Simulation summary

crystal & space group & system & method & remark & result \\
\hline
ScTl5S4 & C2/m & sheet, 1 layer & r²SCAN+rVV10 & - & hole effective mass (harmonic mean over directions) 0.288 mₑ \\
Ga2Te3Se2 & #12 & - & DFT-LDA & - & hole effective mass (harmonic mean over directions) 0.440 mₑ \\
SrZrAs2O8 & C2/m & - & DFT (PBEsol) & doubtful & hole effective mass (harmonic mean over directions) 4.242 mₑ \\
wurtzite-stannite ZnAg2GeS4 & - & - & r2SCAN meta-GGA & - & hole effective mass (harmonic mean over directions) 0.580 mₑ \\
CdPbBr2I2 & #12 & 2D sheet, 4 monolayers & r²SCAN+D3(BJ) & - & hole effective mass (harmonic mean over directions) 0.721 mₑ \\
NaLiPbGeCl6 & R3 & - & vdW-DF3-opt2 & - & hole effective mass (harmonic mean over directions) 1.240 mₑ; enthalpy of mixing ΔH_mix from the R3 end members Li2PbGeCl6 and Na2PbGeCl6 5.861 meV atom⁻¹ \\
MoCaO4 & #125 & - & DFT (PBEsol) & doubtful & hole effective mass (harmonic mean over directions) 1.930 mₑ \\
Zr3Ca2O8 & #12 & - & DFT (PBEsol) & doubtful & hole effective mass (harmonic mean over directions) 1.959 mₑ \\